Calculated properties

formula	space group	method	saturation magnetization [T]	P(E_F) [%]
ScCo2Ni4	I4/mmm	DFT (r2SCAN)	0.73	-75